Computed values

O6SeY2 (I-42m), -3% (110) biaxial strain, out-of-plane dimension fixed
functional: DFT (PBEsol)
elastic strain energy: 27.03 meV per atom
average in-plane stress (tensile positive): -11.31 GPa